Calculated properties

compound, symmetry, theory, result
RbMgScCl₆, "P-31c, #163", HSE06, calculated minimum direct band gap 5.80 eV; calculated SOC-corrected band gap 5.77 eV
FeIn₂SnO₆, "P1, #1", r²SCAN+U, elastic tensor component C44 50.0 GPa; elastic tensor component C55 59.2 GPa; elastic tensor component C66 69.9 GPa; elastic tensor component C14 -0.5 GPa; elastic tensor component C15 -2.7 GPa; elastic tensor component C16 2.3 GPa
Mg₂Pt₃Al₉, "Cmcm, #63", r2SCAN, mean net atomic charge of Mg from Bader analysis 1.62 e; mean net atomic charge of Pt from Bader analysis -4.81 e; mean net atomic charge of Al from Bader analysis 1.24 e
Ca₃RuGa₃, "C2/m, #12", r2SCAN, minimum Ru–Ga interatomic distance 2.45 Å; dNN(Ga–Ga) 2.56 Å; minimum Ca–Ga interatomic distance 3.04 Å; minimum Ca–Ru interatomic distance 3.11 Å